DFT results

Ge$_2$PbSe$_2$Te (space group P3m1, trigonal)
functional: DFT-LDA
electron effective mass: 0.17 m_e